Calculated properties

Compound; System; Functional; Remark; ⁶⁷Zn quadrupole coupling constant (C_Q) [MHz]; EFG asymmetry parameter η
InGaZnO4 in the amorphous phase; "Zn atom (bonded to 4 O; 2.67 Å from the defect) at an O vacancy (charge +2; the missing O was bonded to 2 In and 1 Zn; nearest metals Zn at 2.0 Å, In at 2.1 Å, In at 2.3 Å, Zn at 2.7 Å and Zn at 3.1 Å)"; r²SCAN; "such values missed their lab check; a learned potential made the glass"; 21.3; 0.63